Computed values

1. stannite copper magnesium tin selenide: r2SCAN + spin-orbit coupling valence-band split-off energy 0.11 eV, spin-orbit-induced spin splitting in the valence band 0.00 meV, k-linear spin-splitting coefficient of the valence band 0.27 eV Å, CB spin splitting 0.00 meV, spin-splitting coefficient α_CB 0.37 eV Å